DFT results

* gallium nitride in P63mc, N primary knock-on atom (PKA), WZ, 4 bonds to Ga, 192-atom cell, 0 K, knock-on ≈3° off [000-1], 3° from head-on with a bonded atom, impact parameter b = 0.1 Å to Ga 1.9 Å ahead, E_PKA = 74 eV, single run: r2SCAN molecular dynamics (remark: the pseudopotentials are a few % off in the closest collision) kinetic energy of the primary knock-on atom at 293.17 fs 0.06 eV, kinetic energy of the primary knock-on atom at 437.86 fs 0.13 eV, kinetic energy of the primary knock-on atom at 657.65 fs 0.02 eV
* silicon carbide in P63mc, Si primary knock-on atom (PKA), 4H polytype, one of its inequivalent sites, bonded to 4 C, 192-atom supercell, 0 K, PKA direction about 3° from [11-20] and 37° from pointing at a bonded neighbour, trajectory 0.2 Å off the Si atom 3.1 Å ahead, a single simulation with 56.3 eV given to the recoil: r2SCAN molecular dynamics kinetic energy of the primary knock-on atom at 415.22 fs 0.04 eV, kinetic energy of the primary knock-on atom at 618.98 fs 0.37 eV